DFT results

Ba2F5 (space group Ibam), (010) surface by r2SCAN+rVV10 → surface energy γ 0.50 J m-2
Hf2TiSi2 (space group P4/mbm), (110) surface by r²SCAN → surface energy γ 2.45 J m-2
chalcopyrite silver aluminium sulfide (space group I-42d, No. 122) by derived from HSE06, and from the study of self-trapping (r2SCAN, with the carrier's self-interaction removed), with any spin-orbit correction → computed band gap (including any spin-orbit correction) minus the self-trapped hole level depth 2.83 eV
(221)-oriented Zr6ZnGa surface (space group Pm-3, No. 200) by r²SCAN → surface energy γ 1.82 J m-2